Simulation summary

compound; space group; case; theory; remark; result
reaction Ti(N(CH3)2)2* → Ti(CH3NCH2)(N(CH3)2)* + H* on Si/Ti-terminated C54-TiSi2(131) (axes a < b < c); -; -; optB88-vdW//rev-vdW-DF2; this method puts whole depositions too far uphill; reaction energy (each species adsorbed separately) 0.17 eV
aqueous cleavage of the Si-N bond of Si(NH2)3-NHSiH3 (a cluster model of silicon nitride) by acetic acid; -; 3 added explicit waters, c(etchant) = 1 mol/L, associative path instead of the lowest path located; r2SCAN-D4/SMD//B3LYP-D4; "this method missed its lab check; ωB97M-V's Si-N barriers are far below those from measured etch rates"; Gibbs energy barrier at 25 °C (largest rise from the reactants or any minimum reached first) 98.3 kJ/mol
the reaction Ti(CH3CH(CH2)CH3)F3* + H* → TiF3* + CH3CH(CH3)CH3* on Al-terminated γ-TiAl(110); -; -; rev-vdW-DF2; "this method missed its lab check; a much lower path may exist"; activation barrier from the separately adsorbed reactants 1.24 eV
A-type lanthanum(III) oxide; -; vanadium incorporated on the La sublattice, ground-state configuration in each charge state; HSE; not checked against measurements; "transition level above valence band (+1/0) 3.02 eV; pressure coefficient of the transition level's height above the valence band (+1/0) -18 meV/GPa; pressure coefficient of the transition level's depth below the conduction band (+1/0) 23 meV/GPa"
gaseous ZrCp2Cl2⁺; -; doublet, cation of: dichlorobis(cyclopentadienyl)zirconium; ωB97X-D3(BJ); -; "highest Hirshfeld spin population on one cyclopentadienyl ligand 0.58; Hirshfeld spin population on each Cl atom 0.04"
amorphous Ti42C17N41 with one Ti atom replaced by Pt; -; sample mean, one value per site; r²SCAN; a learned potential made the glass; "Bader charge of Pt 0.28 e; Bader volume of Pt 16.9 Å³; magnetic moment of Pt 0.0 μB; distance from Pt to its nearest atom 2.02 Å"
the aqueous cleavage of the Si-O bond of Si(OH)-O at a corner of the cage Si4O6, whose other corners bear H (a cluster model of SiO2) by F⁻; -; 3 further explicit waters, etchant at 1 mol/L, associative path; ωB97M-V/SMD//B3LYP-D4; this method missed its lab check; "electronic energy of the reactant complex relative to the separated reactants -58.4 kJ/mol; electronic energy of the first transition state relative to the separated reactants (Si-F forms) -41.7 kJ/mol; electronic energy of the intermediate relative to the separated reactants (adduct) -81.1 kJ/mol; electronic energy of the second transition state relative to the separated reactants (Si-O breaks) -69.4 kJ/mol; electronic energy of the product complex relative to the separated reactants -136.1 kJ/mol"
zb-AlN:Zn,Zr with Zn on 12.5% and Zr on 12.5% of cation sites; -; no applied stress, one SQS realization with cell contents Al36Zn6Zr6N48; r2SCAN+rVV10; -; "effective coordination number of Al 4.0; mean bond length of Al 1.898 Å; effective coordination number of Zr 4.0; mean bond length of Zr 2.053 Å; effective coordination number of Zn 3.9; mean bond length of Zn 2.035 Å"
β-gallia; -; Cr incorporated on the Ga sublattice (CrGa), Ga site type: 4 × O at mean 1.84 Å, spin polarization 1 μB at q = +2 and 2 μB at q = +1, metastable minimum used for q = +1; r2SCAN + one-dimensional multiphonon theory with HSE06 coupling; "from an extrapolated curve; other routes probably dominate; such values missed their lab check badly, and real capture can be far faster"; direct multiphonon capture cross-section at 300 K (electron capture at charge +2) 5.7e-21 cm²
hydroxylated α-Al2O3(0001), with 15.3 bridging OH per nm²; -; "band of the bend of OH bonded to two Al (mixed with the rock of CH3 bonded to Si; the lower in wavenumber of 2 such; 2 modes per cell) at the reacting site after the step O-H* + SiMe2(NMe2)2 → O-SiMe2(NMe2)* + HNMe2, 1.4 nm² cell"; rev-vdW-DF2; "such values missed their lab check in r2SCAN+rVV10; the product may have lower forms; less sure, as it couples to atoms that were held"; harmonic wavenumber (intensity-weighted mean) 826 cm-1
reaction RuCl3Br(g) + e⁻ → RuCl2Br⁺(g) + Cl⁻(g) + e⁻; -; -; r2SCAN-D4//ωB97X-D3(BJ); "not checked against measurements; a ground state's spin is unsure"; thermochemical threshold energy at 0 K 8.15 eV
barium-doped ZrO2, antipolar orthorhombic phase (Pbca), 3.12% of cation sites doped, 1.56% of oxygen sites vacant as compensation; -; +2% biaxial strain relative to the polar phase's (111) plane, lowest-energy orientation for this phase, one Zr31BaO63 SQS cell; LDA; not checked against measurements; energy relative to the polar Pca21 film -0.9 meV per formula unit
pair of neutral N and Ta atoms in vacuum; -; lowest-lying electronic state obtained; scalar-relativistic r2SCAN; -; "highest occupied orbital energy (0.5 Å apart) -3.81 eV; highest occupied orbital energy (0.6 Å apart) -3.27 eV; highest occupied orbital energy (0.7 Å apart) -3.46 eV; highest occupied orbital energy (0.8 Å apart) -3.11 eV; highest occupied orbital energy (0.9 Å apart) -2.87 eV; highest occupied orbital energy (1 Å apart) -3.70 eV"
a-SiO2 slab with 4.1 surface OH per nm²; -; "reaction O-H* + MoCl5 → O-MoCl4* + HCl at a full inhibitor layer of ethanol (bound by EtOH + OH* → C2H5O* + H2O; 3.4 per nm²), less one molecule per cell,, 1.45 nm² surface unit cell, gas-phase pressure of 10 Pa"; transition-state theory on HSE06-D3(BJ)//r2SCAN+rVV10; "not checked against measurements; from a constrained structure, not a true saddle; one patch of a glass that a learned potential made; the slab has a lower form; with estimated vibrations"; "log10 of the net rate per site in s⁻¹, ignoring competing reactions (250 °C) 2.9; log10 of the net rate per site in s⁻¹, ignoring competing reactions (400 °C) 2.1; log10 of the net rate per site in s⁻¹, ignoring competing reactions (550 °C) 1.7"
amorphous mixed oxide of indium, gallium and zinc in the atomic proportions 2:2:1; -; O atom (bonded to 1 In and 2 Ga at 1.83 to 2.16 Å), quenched structure 6, no defects; LAK on r2SCAN geometries; "such values missed their lab check; a learned potential made the glass"; quadrupole coupling C_Q of ¹⁷O 3.53 MHz
amorphous InGaZnO4 (a-InGaZnO4); -; "O atom (bonded to 1 In and 2 Ga; to 1 In, 2 Ga and 1 Zn without the defect; 2.75 Å from the defect) at an O vacancy holding two H (charge 0; as two H on metals; the missing O was bonded to 1 In, 1 Ga and 1 Zn; nearest metals Ga at 1.9 Å, Zn at 2.3 Å, In at 2.5 Å, Ga at 2.8 Å and Ga at 3.1 Å)"; LAK on r2SCAN geometries; "such values missed their lab check; a learned potential made the glass; includes a lasting rearrangement of the glass"; quadrupole coupling C_Q of ¹⁷O 3.26 MHz
diamond cubic silicon; -; substitutional C next to a N interstitial (C_{Si}–N_{i}), ground-state configuration in each charge state; r²SCAN; -; "relaxation volume (charge +1, Fermi level at the valence band top) -18.1 Å³; relaxation volume (charge +1, Fermi level at the conduction band bottom) -20.9 Å³; slope of the formation energy with tensile biaxial strain in the (001) plane (charge +1, Fermi level at the valence band top, minimum over orientations) 46 meV/%; slope of the formation energy with tensile biaxial strain in the (001) plane (charge +1, Fermi level at the valence band top, maximum over orientations) 323 meV/%; slope of the formation energy with tensile strain under uniaxial stress along [110] (charge +1, Fermi level at the valence band top, minimum over orientations) 9 meV/%; slope of the formation energy with tensile strain under uniaxial stress along [110] (charge +1, Fermi level at the valence band top, maximum over orientations) 219 meV/%"
HZO; Pc, #7; Cu incorporated on the Hf sublattice (CuHf), -3 charge state, polar o-phase, Hf and Zr ordered on alternate (001) planes; r²SCAN; -; "Bader charge of O (mean over 2 atoms 1.9 Å from the defect's centre) -1.27 e; Bader charge of O (one atom 2.1 Å from the defect's centre) -1.28 e; Bader charge of O (one atom 2.5 Å from the defect's centre) -1.29 e; Bader charge of O (one atom 2.7 Å from the defect's centre) -1.30 e; Bader charge of O (one atom 2.9 Å from the defect's centre) -1.33 e; Bader charge of Zr (one atom 3.0 Å from the defect's centre) 2.62 e"
gas-phase reaction Zr(NMe2)3(OMe) → Zr(NMe2)3 + OMe; -; -; r2SCAN-D4//PBE0-D3(BJ); not checked against measurements; bond dissociation enthalpy at 298 K 453.1 kJ/mol
amorphous Si3N4; -; one Ar atom, at one cell's bottleneck, centred 1.92 Å from the nearest atom of the undisturbed glass, closest contact Ar to N 2.36 Å; PBE0-D3(BJ) on r2SCAN+rVV10 geometries; "not checked against measurements; a learned potential made the glass; bonds of the glass change; the gas only turns or shifts at the saddle; counted from a lower form of the glass; a lower path may be missing"; "barrier to permeation (highest point of the easiest path through the glass, relative to the free gas) 8.11 eV; barrier to diffusion (highest point of the easiest path through the glass, relative to the lowest site) 6.81 eV"
tetragonal (P42/nmc) HfO2 with Ce on 6.25% of the cation sites; -; clamped to the polar phase's (001) plane at -2% biaxial strain, in its own lowest orientation, one quasi-random Hf30Ce2O64 cell; r²SCAN; not checked against measurements; "shortest edge of the pseudocubic cell 4.957 Å; middle edge of the pseudocubic cell 5.163 Å; longest edge of the pseudocubic cell 5.241 Å"
gaseous AlMeI; -; name: iodo(methyl)aluminium; binary-encounter-Bethe (BEB) theory on Hartree-Fock orbitals with an ωB97M-V threshold; not checked against measurements; "electron-impact ionization rate coefficient (Maxwellian electrons, kT = 2 eV) 9.1e-16 m³/s; electron-impact ionization rate coefficient (Maxwellian electrons, kT = 3 eV) 5.4e-15 m³/s; electron-impact ionization rate coefficient (Maxwellian electrons, kT = 5 eV) 2.7e-14 m³/s; electron-impact ionization rate coefficient (Maxwellian electrons, kT = 10 eV) 1.1e-13 m³/s"
bare W(110); -; "reaction MoCl5 → MoCl4* + Cl* at a full inhibitor layer of (dimethylamino)trimethylsilane (bound by SiMe3(NMe2) → SiC5H14N* + ½ H2; 2.0 per nm²), 1.48 nm² cell, gas at 10 Pa"; transition-state theory on r2SCAN+rVV10; "not checked against measurements; from a constrained structure, not a true saddle; the inhibitors move aside, over an unknown barrier; the product can fall back, so it assumes a further step that takes 1 s; with estimated vibrations"; "log10 of the net rate per site in s⁻¹, ignoring competing reactions (250 °C) -0.8; log10 of the net rate per site in s⁻¹, ignoring competing reactions (400 °C) -0.4; log10 of the net rate per site in s⁻¹, ignoring competing reactions (550 °C) -0.2"
ferroelectric LN; R3c, #161; La incorporated on the Nb sublattice (LaNb), growth conditions chosen to minimise the dopant's formation energy, chemical potentials of -8.41 eV (La) and -7.72 eV (Nb) referenced to the elements; r2SCAN with HSE06 band edges; "not converged with the cell's size; not checked against measurements"; formation energy with Fermi level in mid gap 2.94 eV